Computed values

Crystal, Space group, System, observed, Functional, Result
Ag2Sn, R-3m, -, -, DFT (PBEsol), "density 9.512 g/cm3; mean NN distance 2.872 Å; cell parameter a 3.133 Å; c 20.61 Å; ⟨d_NN⟩ (Sn site, 12-fold coordination) 3.049 Å"
Ag3Ir, P-6m2, -, -, DFT (PBEsol), "density 13.55 g/cm3; mean NN distance 2.766 Å; cell parameter a 2.766 Å; c 9.537 Å; ⟨d_NN⟩ (Ag site, 12-fold coordination) 2.822 Å"
zinc-blende LiI, F-43m, -, "LiI (NaCl structure, Fm-3m): density = 4.061 g/cm³ (298 K, X-ray density, X-ray diffraction)", DFT (PBEsol), density 3.501 g/cm3; mean NN distance 2.742 Å; cell parameter a 6.332 Å; shortest Li–X distance (X any atom) 2.742 Å
cubic Laves phase lanthanum dialuminide, -, -, "density = 4.74 g/cm³ (X-ray density), a = 8.12 Å (Cu2Mg type (C15))", DFT (PBEsol), "density 4.895 g/cm3; mean NN distance 3.013 Å; cell parameter a 8.059 Å; ⟨d_NN⟩ (La site, 16-fold coordination) 3.378 Å"
zinc-blende boron phosphide, F-43m, (001)-plane biaxial strain: -1.5%, "unstrained BP (sphalerite, F-43m): density = 2.9 g/cm³ (low-temperature form)", DFT (PBEsol), density 3.075 g/cm3; mean NN distance 1.943 Å; shortest P–neighbor distance in the first coordination shell 1.943 Å; longest center-to-vertex distance in the P coordination polyhedron 1.943 Å; ε_zz (z normal to the (001) plane) 0.700 %
ordered In0.5Ga0.5N, R3m, -, -, DFT (PBEsol), "density 6.604 g/cm3; mean NN distance 1.992 Å; cell parameter a 3.347 Å; c 16.53 Å; ⟨d_NN⟩ (Ga site, 4-fold coordination) 1.998 Å"
HfMoTi2N4, I-4m2, -, -, DFT (PBEsol), "density 8.845 g/cm3; mean NN distance 2.110 Å; cell parameter a 4.319 Å; c 8.578 Å; ⟨d_NN⟩ (Mo site, 6-fold coordination) 2.173 Å"
InAl2P2As, I-4m2, -, -, DFT (PBEsol), "density 3.714 g/cm3; mean NN distance 2.421 Å; cell parameter a 4.009 Å; c 17.00 Å; ⟨d_NN⟩ (In site, 4-fold coordination) 2.528 Å"
K2S, Fm-3m, -, "density = 1.74 g/cm³ (cubic, 298 K), a = 7.406 Å (cubic)", DFT (PBEsol), "density 1.850 g/cm3; mean NN distance 3.180 Å; cell parameter a 7.343 Å; ⟨d_NN⟩ (S site, 8-fold coordination) 3.180 Å"
NbZrN2, P4/nmm, -, -, DFT (r2SCAN), "density 7.714 g/cm3; mean NN distance 2.196 Å; cell parameter a 3.181 Å; c 9.029 Å; ⟨d_NN⟩ (Nb site, 6-fold coordination) 2.250 Å"
BaZn, Pm-3m, -, a = 4.09 Å (CsCl type), DFT (PBEsol), "density 5.323 g/cm3; mean NN distance 3.450 Å; cell parameter a 3.984 Å; ⟨d_NN⟩ (Zn site, 8-fold coordination) 3.450 Å"
MgSr, Pm-3m, -, a = 3.9 Å (CsCl type), DFT (PBEsol), "density 2.639 g/cm3; mean NN distance 3.576 Å; cell parameter a 4.130 Å; ⟨d_NN⟩ (Sr site, 8-fold coordination) 3.576 Å"
TiTaC2, P4/mmm, -, -, DFT (PBEsol), "density 10.01 g/cm3; mean NN distance 2.180 Å; cell parameter a 3.101 Å; c 4.361 Å; ⟨d_NN⟩ (Ta site, 6-fold coordination) 2.189 Å"
B3 aluminum phosphide, -, (110)-plane biaxial strain: -0.8%, "unstrained AlP (zincblende, F-43m): density = 2.42 g/cm³ (298 K)", DFT (PBEsol), density 2.376 g/cm3; mean NN distance 2.357 Å; shortest P–neighbor distance in the first coordination shell 2.357 Å; longest center-to-vertex distance in the P coordination polyhedron 2.365 Å; ε_zz (z normal to the (110) plane) 0.548 %
Hf2Cd, I4/mmm, -, "a = 3.27, c = 11.88 Å (MoSi2 type)", DFT (PBEsol), "density 12.43 g/cm3; mean NN distance 3.033 Å; cell parameter a 3.037 Å; c 13.60 Å; ⟨d_NN⟩ (Cd site, 12-fold coordination) 3.126 Å"
NaNCS, R3m, -, NaNCS (Pnma): density = 1.73 g/cm³, DFT (r2SCAN), density 1.738 g/cm3; mean NN distance 1.633 Å; cell parameter a 4.022 Å; c 16.59 Å; average distance from the S site to its first coordination shell 1.610 Å